First-principles data

PBE0-D3(BJ)/SMD//B3LYP-D4 gives the aqueous cleavage of the Y-O bond of YCl2(H2O)-OY(OH)2(H2O) (a cluster model of Y2O3) by water (3 further explicit waters, in pure water, hydrolysis) (remark: this method missed its lab check; the change with temperature is unreliable; the metal has fewer neighbors than in many solids, so may react far more easily than its film; the metal may hold too few waters; ωB97M-V's barriers on metals are below measured ones; forms with a further bridge, which can be much lower, were left out) a common logarithm of the transition-state theory (TST) rate per bond per second in pure water at 80 °C of 5.6 and a common logarithm of the transition-state theory (TST) rate per bond per second in pure water at 160 °C of 6.7.